Simulation summary

crystal  case  theory  ionization potential [eV]
SnAt2  Al substituting for Sn in a sheet, 1 in 12  r2SCAN+rVV10  4.59